initially bare β-Si3N4(10-10), then modified (added HF: 6.8 per nm²), recoil ejection of SiF2 from the surface, kick along the outward normal to the group SiF2 as a whole, which has 2 Si-N bonds to the surface and whose Si lies 2.26 Å below the highest atom, 1.32 nm² cell at 0 K, one trajectory after a recoil of 13.9 eV
functional: r2SCAN molecular dynamics
maximum retarding force on the recoiling SiF2 fragment: 7.98 eV/Å
SiF2 rise at max. force: 1.00 Å
polar angle of the SiF2 flight direction upon escape from the surface: 11 deg
in-plane centre-of-mass kinetic energy of the SiF2 group as it comes free: 0.03 eV
rovibrational kinetic energy of SiF2 as it clears the surface: 0.60 eV
substrate kinetic energy as SiF2 escapes from the surface: 2.66 eV